Simulation summary

Within ωB97M-V//ωB97X-D3(BJ), gaseous HfF3(NMe2) (name: (dimethylamido)trifluorohafnium) (remark: not checked against measurements) is found to have a vertical IE of 9.09 eV, an AEA of 0.06 eV and a negative-ion vertical detachment energy of 1.61 eV.